Simulation summary

Task: estimate the DFT (r2SCAN) result for the (11-20) rhombohedral CdPbSTe surface [R3m, rhombohedral] (thickness t = 6.3 Å).
Answer: mean nearest-neighbor separation 2.681 Å, geometric slab thickness excluding atomic radii 5.351 Å and minimum interatomic distance 2.515 Å

Task: estimate the hybrid DFT (HSE06) result for the (001) orthorhombic LiO surface [Pnma, orthorhombic] (thickness t = 12.3 Å).
Answer: mean nearest-neighbor separation 1.711 Å, geometric slab thickness excluding atomic radii 10.56 Å and minimum interatomic distance 1.464 Å

Q: What does DFT (r2SCAN) give for the (110) surface of Ti4TaRu5 [P4/mmm] (6.5 Å film)?
A: The mean nearest-neighbor separation is 2.604 Å, the geometric slab thickness excluding atomic radii is 4.477 Å and the minimum interatomic distance is 2.529 Å.

Q: What does DFT (r2SCAN) give for the (110) tetragonal InRu<sub>2</sub>Ta surface [P4/mmm, tetragonal] (thickness t = 4.5 Å)?
A: The mean nearest-neighbor separation is 2.585 Å, the geometric slab thickness excluding atomic radii is 2.760 Å and the minimum interatomic distance is 2.496 Å.

Q: What does DFT-PBEsol give for a thin film exposing the (0001) face of Cu<sub>3</sub>YMg<sub>3</sub> (slab thickness of about 9 Å, indexed in the ordered cell, Mg atoms nearest the surface replaced with Li)?
A: The mean nearest-neighbor separation is 2.569 Å, the z<sub>max</sub> − z<sub>min</sub> of the atomic positions is 6.997 Å and the nearest-neighbor distance between a substituted site and the rest of the film is 2.613 Å.

Q: What does DFT (r2SCAN) give for the (110) tetragonal InZnZr<sub>2</sub> surface [P4/mmm, tetragonal] (thickness t = 4.3 Å)?
A: The mean nearest-neighbor separation is 2.826 Å, the geometric slab thickness excluding atomic radii is 2.394 Å and the minimum interatomic distance is 2.669 Å.

Q: What does DFT (r2SCAN) give for the (110) orthorhombic ZrGe surface [Pnma, orthorhombic] (thickness t = 6.8 Å)?
A: The mean nearest-neighbor separation is 2.630 Å, the geometric slab thickness excluding atomic radii is 5.812 Å and the minimum interatomic distance is 2.544 Å.

Task: estimate the DFT (r2SCAN) result for the (100) surface of Nb6VPd [I4/mmm] (11.4 Å film).
Answer: mean nearest-neighbor separation 2.714 Å, geometric slab thickness excluding atomic radii 9.189 Å and minimum interatomic distance 2.663 Å

Task: estimate the DFT-PBEsol result for the (001) monoclinic GaEu surface [C2/m, monoclinic] (thickness t = 5.2 Å).
Answer: mean nearest-neighbor separation 2.865 Å, geometric slab thickness excluding atomic radii 3.468 Å and minimum interatomic distance 2.564 Å

Q: What does DFT (r2SCAN) give for the (311) alpha-Cr surface (thickness t = 8.9 Å)?
A: The mean nearest-neighbor separation is 2.304 Å, the geometric slab thickness excluding atomic radii is 8.099 Å and the minimum interatomic distance is 2.148 Å.

Q: What does DFT (r2SCAN) give for the (110) tetragonal Cu<sub>4</sub>AgCo surface [P4mm, tetragonal] (thickness t = 3.7 Å)?
A: The mean nearest-neighbor separation is 2.431 Å, the geometric slab thickness excluding atomic radii is 2.159 Å and the minimum interatomic distance is 2.286 Å.

Q: What does DFT (r2SCAN) give for the (010) orthorhombic Zn<sub>5</sub>Pd surface [Amm2, orthorhombic] (thickness t = 8.4 Å)?
A: The mean nearest-neighbor separation is 2.528 Å, the geometric slab thickness excluding atomic radii is 7.471 Å and the minimum interatomic distance is 2.402 Å.

Task: estimate the DFT (r2SCAN) result for the (100) surface of Hg2SeTe [P-4m2] (20.2 Å film).
Answer: mean nearest-neighbor separation 2.704 Å, geometric slab thickness excluding atomic radii 18.67 Å and minimum interatomic distance 2.596 Å

Q: What does hybrid DFT (HSE06) give for the (11-20) surface of Th2N2S [P-3m1] (8.0 Å film)?
A: The mean nearest-neighbor separation is 2.388 Å, the geometric slab thickness excluding atomic radii is 6.029 Å and the minimum interatomic distance is 2.224 Å.

Q: What does DFT (r2SCAN) give for the (110) surface of Pt4Pd4Zn [I4/mmm] (5.8 Å film)?
A: The mean nearest-neighbor separation is 2.673 Å, the geometric slab thickness excluding atomic radii is 3.822 Å and the minimum interatomic distance is 2.667 Å.

Q: What does DFT (r2SCAN) give for the (100) monoclinic BaPt<sub>2</sub>GeBi surface [P2<sub>1</sub>/m, monoclinic] (thickness t = 14.3 Å)?
A: The mean nearest-neighbor separation is 2.689 Å, the geometric slab thickness excluding atomic radii is 12.53 Å and the minimum interatomic distance is 2.449 Å.

Task: estimate the DFT (r2SCAN) result for the (100) orthorhombic Ga<sub>3</sub>PtSr surface [Cmcm, orthorhombic] (thickness t = 12.6 Å).
Answer: mean nearest-neighbor separation 2.633 Å, geometric slab thickness excluding atomic radii 12.44 Å and minimum interatomic distance 2.430 Å

Task: estimate the DFT-PBEsol result for the (101) tetragonal Ag<sub>3</sub>Te<sub>2</sub> surface [P-42<sub>1</sub>m, tetragonal] (thickness t = 8.3 Å).
Answer: mean nearest-neighbor separation 2.709 Å, geometric slab thickness excluding atomic radii 7.130 Å and minimum interatomic distance 2.687 Å

Q: What does DFT (r2SCAN) give for the (10-10) trigonal Ga<sub>2</sub>ZnY<sub>3</sub> surface [P-3m1, trigonal] (thickness t = 12.9 Å)?
A: The mean nearest-neighbor separation is 2.987 Å, the geometric slab thickness excluding atomic radii is 11.52 Å and the minimum interatomic distance is 2.929 Å.

Task: estimate the DFT (r2SCAN) result for the (110) tetragonal Al<sub>2</sub>Cu<sub>4</sub>TiSc surface [I4<sub>1</sub>/amd, tetragonal] (thickness t = 4.3 Å).
Answer: mean nearest-neighbor separation 2.519 Å, geometric slab thickness excluding atomic radii 2.695 Å and minimum interatomic distance 2.475 Å

Task: estimate the DFT (r2SCAN) result for the (110) tetragonal Pt<sub>5</sub>TiMg<sub>4</sub> surface [P4/mmm, tetragonal] (thickness t = 8.3 Å).
Answer: mean nearest-neighbor separation 2.652 Å, geometric slab thickness excluding atomic radii 6.805 Å and minimum interatomic distance 2.521 Å

Q: What does DFT (r2SCAN) give for the (110) surface of Mg2AuAg [Fm-3m] (9.2 Å film)?
A: The mean nearest-neighbor separation is 2.784 Å, the geometric slab thickness excluding atomic radii is 7.018 Å and the minimum interatomic distance is 2.713 Å.

Q: What does DFT (r2SCAN) give for the (10-10) surface of Sc2TiB6 [P6/mmm] (4.6 Å film)?
A: The mean nearest-neighbor separation is 1.937 Å, the geometric slab thickness excluding atomic radii is 3.363 Å and the minimum interatomic distance is 1.633 Å.

Q: What does DFT (r2SCAN) give for the (110) surface of TiTaMo3 [Fmm2] (10.4 Å film)?
A: The mean nearest-neighbor separation is 2.610 Å, the geometric slab thickness excluding atomic radii is 8.885 Å and the minimum interatomic distance is 2.461 Å.

Q: What does hybrid DFT (HSE06) give for the (100) orthorhombic ZnCaSrAs<sub>2</sub> surface [Cmc2<sub>1</sub>, orthorhombic] (thickness t = 8.5 Å)?
A: The mean nearest-neighbor separation is 2.666 Å, the geometric slab thickness excluding atomic radii is 6.753 Å and the minimum interatomic distance is 2.425 Å.

Task: estimate the hybrid DFT (HSE06) result for the (11-20) rhombohedral ordered CdSe<sub>0.75</sub>Te<sub>0.25</sub> surface [R3m, rhombohedral] (thickness t = 6.6 Å).
Answer: mean nearest-neighbor separation 2.630 Å, geometric slab thickness excluding atomic radii 5.082 Å and minimum interatomic distance 2.584 Å

Q: What does DFT-PBEsol give for a (100) film of Ta4W (about 7 Å thick ({210} on the underlying cubic axes), with Mo for the outermost Ta)?
A: The mean nearest-neighbor separation is 2.636 Å, the z<sub>max</sub> − z<sub>min</sub> of the atomic positions is 5.910 Å and the nearest-neighbor distance between a substituted site and the rest of the film is 2.550 Å.

Task: estimate the r2SCAN+rVV10 result for a free-standing 2D crystal of monoclinic MoZrTi<sub>2</sub>Se<sub>8</sub> [C2/m, monoclinic] (1 ML).
Answer: mean nearest-neighbor separation 2.568 Å, z<sub>max</sub> − z<sub>min</sub> of the atomic positions 3.164 Å, lattice constant a 6.192 Å and lattice constant b 7.163 Å

Q: What does DFT (r2SCAN) give for the (001) monoclinic Zn<sub>5</sub>AuNi<sub>6</sub> surface [P2/m, monoclinic] (thickness t = 12.5 Å) (remark: doubtful: the cells may differ in a second way, such as a distortion that only some of them made, so their differences needn't come from the stated change)?
A: The mean nearest-neighbor separation is 2.469 Å, the geometric slab thickness excluding atomic radii is 11.07 Å and the minimum interatomic distance is 2.441 Å.

Task: estimate the DFT (r2SCAN) result for the (001) tetragonal Pd<sub>2</sub>Ti surface [I4/mmm, tetragonal] (thickness t = 12.9 Å).
Answer: mean nearest-neighbor separation 2.666 Å, geometric slab thickness excluding atomic radii 11.40 Å and minimum interatomic distance 2.646 Å

Task: estimate the DFT-PBEsol result for the (11-20) rhombohedral PdIr<sub>2</sub>Fe surface [R-3m, rhombohedral] (thickness t = 8.1 Å).
Answer: mean nearest-neighbor separation 2.539 Å, geometric slab thickness excluding atomic radii 6.867 Å and minimum interatomic distance 2.481 Å

Q: What does hybrid DFT (HSE06) give for the (11-20) rhombohedral SrGeF<sub>6</sub> surface [R-3m, rhombohedral] (thickness t = 3.6 Å)?
A: The mean nearest-neighbor separation is 1.894 Å, the geometric slab thickness excluding atomic radii is 2.473 Å and the minimum interatomic distance is 1.799 Å.